Computed values

| Formula | Theory | Remark | Result |
|---|---|---|---|
| Cu(100) [Fm-3m] on top of NbB(010) [Cmcm], lattice match 2 | r2SCAN+rVV10 | - | W_sep 3.71 J m⁻²; shortest film–substrate distance 2.36 Å; ΔΦ (Cu relative to NbB) 0.517 eV |
| Ba4As2O(001) [I4/mmm] deposited on LiC(011) [Immm] | r2SCAN+rVV10 with HSE06 band edges | - | valence band offset Ev(Ba4As2O) − Ev(LiC) 2.92 eV; conduction band offset Ec(Ba4As2O) − Ec(LiC) -0.587 eV |
| P63mc BeO(10-10) on Cmme Pb2OClF(001) | r2SCAN+rVV10 | - | W_sep 0.789 J m⁻²; shortest film–substrate distance 1.60 Å; interface dipole 0.430 eV |
| CaAgP(0001) [P-62m] deposited on MoTe2(0001) [P63/mmc] | r2SCAN+rVV10 with HSE06 band edges | - | valence band offset Ev(CaAgP) − Ev(MoTe2) 1.15 eV; conduction band offset Ec(CaAgP) − Ec(MoTe2) 0.0883 eV |
| P63mc CdSe(10-10) on I-4 BAsO4(100) | r2SCAN+rVV10 | - | W_sep 0.503 J m⁻²; shortest film–substrate distance 2.34 Å; interface dipole 0.184 eV |
| Sb impurity in Cu at T = 600 K | r2SCAN | - | Gibbs energy of GB segregation -0.717 eV; solute segregation energy at the strongest trapping site -1.09 eV; volume increase per atom of solute in solid solution 11.6 Å³ |
| I4/mmm Bi2O2Se(103) on F-43m ZnSe(110) | r2SCAN+rVV10 | - | W_sep 0.533 J m⁻²; shortest film–substrate distance 1.97 Å; interface dipole -0.726 eV |
| CdZnTe2(100) [P-4m2] [zincblende (110)] with a Zn(0001) [P63/mmc] overlayer | r2SCAN+rVV10 with HSE06 band edges | this method failed a lab check: a barrier's change between two metals on one substrate | electron injection barrier 0.814 eV; hole injection barrier 0.716 eV |
| KNbO3(010) [Amm2] deposited on SrTiO3(110) [Pm-3m] | r2SCAN+rVV10 with HSE06 band edges | - | valence band offset Ev(KNbO3) − Ev(SrTiO3) -0.332 eV; conduction band offset Ec(KNbO3) − Ec(SrTiO3) -0.377 eV |
| CuAlTe2(110) [I-42d] deposited on WSe2(0001) [P63/mmc] | r2SCAN+rVV10 with HSE06 band edges | - | valence band offset Ev(CuAlTe2) − Ev(WSe2) -0.240 eV; conduction band offset Ec(CuAlTe2) − Ec(WSe2) 0.456 eV |
| CaF2(110) [Fm-3m] deposited on ZnAl2Se4(100) [I-4] | r2SCAN+rVV10 with HSE06 band edges | - | valence band offset Ev(CaF2) − Ev(ZnAl2Se4) -1.72 eV; conduction band offset Ec(CaF2) − Ec(ZnAl2Se4) 4.54 eV |
| K2Te(111) [Fm-3m] deposited on CuGaSe2(103) [I-42d], lattice match 2 | r2SCAN+rVV10 with HSE06 band edges | - | valence band offset Ev(K2Te) − Ev(CuGaSe2) 0.256 eV; conduction band offset Ec(K2Te) − Ec(CuGaSe2) 1.67 eV |
| HfO2(001) [Pbca] on top of RuGe(100) [P213] | r2SCAN+rVV10 | - | W_sep 1.34 J m⁻²; shortest film–substrate distance 1.92 Å; interface dipole 0.264 eV |
| Ga4GeO8(001) [C2/m] on top of FeAs2(101) [Pnnm], lattice match 3 | r2SCAN+rVV10 | - | W_sep 1.08 J m⁻²; shortest film–substrate distance 1.88 Å; interface dipole 0.603 eV |
| β-Ga1.5In0.5O3/β-Ga1.75In0.25O3 heterojunction, (001) orientation, at the in-plane lattice constant of β-Al0.5In0.5GaO3 | a dielectric-dependent hybrid+SOC | - | conduction band offset Ec(β-Ga1.75In0.25O3) − Ec(β-Ga1.5In0.5O3) 0.105 eV; calculated band gap of β-Ga1.5In0.5O3 4.52 eV; calculated band gap of β-Ga1.75In0.25O3 4.66 eV |
| CaPtF6(01-12) [R-3] with a TiN(100) [Fm-3m] overlayer | r2SCAN+rVV10 with HSE06 band edges | this method failed a lab check: a barrier's change between two metals on one substrate | electron injection barrier 2.07 eV; hole injection barrier 2.58 eV |